Task: estimate the RPBE result for CrB-type CuZr (remark: doubtful: it includes the strain energy of another functional's geometry).
Answer: energy per atom referenced to the CsCl-type structure -22.26 meV per atom